Calculated properties

compound  symmetry  system  method  remark  result
Au3Ge  Pm-3m  -  r2SCAN+D3(BJ)+SOC  -  cell volume per atom 17.3 Å3/atom
F5PdRb2  #123  -  DFT (PBEsol)  -  minimum optical phonon frequency ω_min at the Γ point (imaginary modes negative) 48.05 cm⁻¹
Pb5SnS5Te  P3m1  -  optB88-vdW  -  minimum optical phonon frequency ω_min at the Γ point (imaginary modes negative) 16.98 cm⁻¹
GaLi2O4Sc  #10  -  hybrid DFT (HSE06)  without LO-TO splitting  highest phonon wavenumber at q = 0 (without LO–TO splitting) 612 cm⁻¹
B2O6SnTi  #148  -0.8% biaxial strain parallel to (11-20)  r2SCAN+rVV10  -  calculated band gap 2.02 eV
BaGa4Zn3  #123  -  SG4  -  E_f -0.23 eV/atom
F6Rb2Ti  #225  in the unit cell of Cs2TiF6  B3PW91  -  calculated band gap 7.48 eV
ZnTl2SnP4  I-42m  -  DFT (r2SCAN)  -  minimum optical phonon frequency ω_min at the Γ point (imaginary modes negative) 52.45 cm⁻¹
Cl2LiRb  #129  under uniaxial strain of +1.6% in the [001] direction  hybrid DFT (HSE06)  -  calculated band gap 6.03 eV
CoRuAu2  I-4m2  -  DFT (PBEsol)  without LO-TO splitting  highest phonon wavenumber at q = 0 (without LO–TO splitting) 193 cm⁻¹
BaBeCaSb2  #36  at 0.5 GPa  DFT (PBEsol)  doubtful: the gap is so narrow that the bands may be crossed or inverted  calculated min. direct gap 0.273 eV
Cl4Cu2Fe  #121  -  DFT (PBEsol)  -  bulk elastic modulus 24 GPa